DFT results

According to r2SCAN, Au₅Zn [C2/m, No. 12] has a lightness (L*) of 87, a CIELAB a* of 10, a CIELAB b* of 24 and a metric chroma C*ab of 26.
According to r2SCAN, Ir₂Cu₂Zn₃ [P1̄, No. 2] has a lightness (L*) of 79, a CIELAB a* of 0.00, a CIELAB b* of 0.00 and a metric chroma C*ab of 0.00.
According to r2SCAN, Sr₃Pd₃Ga₈ [C2/m, No. 12] has a lightness (L*) of 83, a CIELAB a* of -1, a CIELAB b* of 5 and a metric chroma C*ab of 5.
According to r2SCAN, Cr₂Co₃Zn [P4/mmm, No. 123] has a lightness (L*) of 82, a CIELAB a* of -1, a CIELAB b* of 0.00 and a metric chroma C*ab of 1.
According to r2SCAN, Ca₄Ir₂Zn₃ [C2/m, No. 12] has a lightness (L*) of 76, a CIELAB a* of 0.00, a CIELAB b* of 7 and a metric chroma C*ab of 7.
At the r2SCAN level, NbCoSi [P4/nmm, No. 129] shows a lightness (L*) of 77, a CIELAB a* of 2, a CIELAB b* of 3 and a metric chroma C*ab of 3.
According to r2SCAN, Ti₄WCo₅ [P4/mmm, No. 123] has a lightness (L*) of 76, a CIELAB a* of 2, a CIELAB b* of -4 and a metric chroma C*ab of 4.
According to r2SCAN, CaCu₂Si [P6₃/mmc, No. 194] has a lightness (L*) of 78, a CIELAB a* of 6, a CIELAB b* of 13 and a metric chroma C*ab of 14.